DFT results

orthorhombic LiK₂Sb (#63), Zn dopant on a Li site, 1 in every 8 substituted by HSE06 (remark: doubtful) => substitutional energy 1.21 eV
tetragonal Co₅Fe₂Ti (#139) by r²SCAN (remark: doubtful) => net spin moment 1.69 μB per atom
tetragonal In₅NiPd₄ (#123) by HISS => electronic density of states near the Fermi level (within about 0.2 eV) 0.246 states/eV per atom
In3GaAlSb5 (Imm2) by r²SCAN => volume per atom 32.7 Å3/atom
orthorhombic V₂CaO₅ (#59), Se dopant on a vanadium site, 1 in every 8 substituted by PBEsol => a-axis length 3.601 Å, unit cell dimension b 11.42 Å, lattice parameter c 4.866 Å, mean distance between the dopant and the closest atom 1.678 Å, volumetric strain based on volume per atom 2.269 %
BeZnSe2 (Pmc21), (010) surface, 6.6 Å film by r²SCAN => ionization potential (IP) 6.00 eV
hexagonal Zn₃Zr (0001) surface (#194), t_film = 8.6 Å by HSE06 (remark: doubtful: it includes the strain energy of another functional's geometry) => surface formation energy 1.49 J m⁻²
Ca2PtAuN (P4/mmm) by optB86b-vdW => electronic density of states near the Fermi level (within about 0.4 eV) 0.437 states/eV per atom